formula; space group; system; functional; surface energy of the most stable (011) termination [J m⁻²]; work function Φ of the (011) surface (lowest-energy termination) [eV]
TiSnSb; No. 70; face: (0 1 1); DFT (PBEsol); 0.85; 4.28